CsScS2 in C2/c was studied in DD-r2SCANH+SOC, where its computed E_gap equals 4.78 eV.
Within SOGGA11-X, GaAl2BAs4 in Pmm2 (on the lattice of GaAl2BP4) is found to have a computed E_gap of 3.08 eV.
Within PET-OMat-S (machine-learned potential), Y₂Si₃N₆ in C2/m is found to have an arithmetic mean of the Voigt and Reuss shear moduli of 75.09 GPa, a Young's modulus (Voigt–Reuss–Hill average) of 191.0 GPa, a maximum phonon frequency at Γ (simulation cell) of 954.8 cm⁻¹, a Poisson's ratio from the Hill-averaged bulk and shear moduli of 0.272, an aggregate compressional wave velocity VP of 7.625 km/s and a polycrystalline transverse sound velocity of 4.270 km/s.
ordered ZnSe₀.₈Te₀.₂ in R3m was studied in B1WC, where its computed E_gap equals 1.30 eV.